{"compound": "a free-standing (001) film of 6 cation layers cut from tetragonal (P42/nmc) ZrO2", "system": "indexed on a 3.6 × 3.6 × 5.2 Å cell, with 2 HCl taken up on each face per 26 Å² cell", "method": "r2SCAN+rVV10", "remark": "the same calculation in HSE06 missed its lab check; sensitive to the arrangement of H; the k-mesh can miss a band edge", "IP (bulk VBM, average of both sides) [eV]": 9.22}
{"compound": "unsupported 4-cation-layer (010) slab cleaved from ferroelectric o-Hf0.5Zr0.5O2 (Pca21)", "system": "polar axis c, Hf and Zr in alternate planes, with 2 H2O taken up on each face per 27 Å² cell", "method": "r2SCAN+rVV10", "remark": "the same calculation in HSE06 missed its lab check; sensitive to the arrangement of H; the k-mesh can miss a band edge", "IP (bulk VBM, average of both sides) [eV]": 7.00}
{"compound": "m-HfO2 (001) slab in vacuum (P21/c, 6 cation layers)", "system": "bare", "method": "HSE06 on r2SCAN+rVV10 geometries", "remark": "not checked against measurements; the k-mesh can miss a band edge", "ionisation potential averaged over the two faces [eV]": 8.11, "EA (average of both surfaces) [eV]": 2.85, "theoretical energy band gap (counting any surface states) [eV]": 5.3}